According to DFT-r2SCAN, the (001) surface of NaAg3Th2O6 (C2/m) has a specific surface energy of 0.8 J m-2. According to r²SCAN+rVV10, HfI4 (C2/c) has a calculated smallest direct gap of 2.31 eV.